With HSE06 ΔSCF, we obtain for a Si atom (bonded to 3 O at 1.59 to 1.71 Å and 1 N at 1.73 Å; 3.1 Å from the defect's centre; 0.9 Å into the amorphous SiO2 from the interface) at a Ga dangling bond (backed by three N) with added H (charge +2; 0.3 Å into the amorphous SiO2 from the interface) in a stack of SiO2/GaN(1-100) interface (remark: atoms' shifts narrowly missed their lab check; one small model of the interface; the passivant doesn't stay bonded at the defect; a bond of the stack has broken; the defect has rebonded away from its first site; the frozen core made Si's shifts 12% too large in test molecules) a Si 2p core-level shift with respect to the mean binding energy in the interior of a-SiO2 without the defect of 1.37 eV.
With HSE06 ΔSCF, we obtain for a Si atom (bonded to 1 H at 1.53 Å and 3 O at 1.58 to 1.60 Å; bonded to the added H; 3.4 Å into the amorphous SiO2 from the interface) at an O vacancy with added 2 H (charge +2; 1.1 Å into the amorphous SiO2 from the interface) in a stack of SiO2 on InGaZnO4 (both amorphous, model 2) (remark: atoms' shifts narrowly missed their lab check; one small model of the interface; the frozen core made Si's shifts 12% too large in test molecules) a Si 2p core-level shift relative to the same atom in the defect-free structure of 1.72 eV.